amorphous Si3N4 with 4.3 NH2 and 4.3 NH per nm², reaction N-H* + MoO2Cl2 → N-MoO2Cl* + HCl at a full inhibitor layer of 1,2,4-triazole (bound by triazole + NH2* → C2H2N3* + NH3; 3.4 per nm²), 1.16 nm² cell; r2SCAN+rVV10 (remark: one patch of a glass that a learned potential made; the slab has a lower form); reacting Mo-N distance at the transition state 2.16 Å; reacting N-H distance at the transition state 1.53 Å; reacting Mo-Cl distance at the transition state 2.84 Å; reacting H-Cl distance at the transition state 1.41 Å